## Sn3Ge5Se2Te6 (Cm, no. 8), neutral selenium vacancy (V_{Se}) (next to 3 Ge and 3 Sn), 48-site supercell, all Δμ = 0 relative to the elemental phases
N12 results
remark: doubtful: it includes the strain energy of another functional's geometry
defect formation energy: 2.04 eV

## SrMg2PtIn (I4mm), neutral Sr vacancy, 25-atom cell, from the pure elements
r²SCAN results
defect formation energy: 2.23 eV